Cd6S2Se3Te in No. 156 was studied in PBEsol, where its lowest optical phonon at the zone centre (negative if imaginary) equals 15.60 cm⁻¹.
Within PBE, Ge2InSbTe5 in Cm (+4.5% biaxial strain in the (100) plane) (remark: doubtful) is found to have a strain normal to the (100) plane of -0.422 %.
Within MACE-MPA-0 (machine-learned potential), Ru2PtNiGe4 in Pm is found to have a formation energy of -0.36 eV/atom.
Ba2O9SrTi3 in No. 6 (+1.2% equibiaxial strain in (001)) was studied in PBEsol, where its volume equals 12.6 Å³/atom.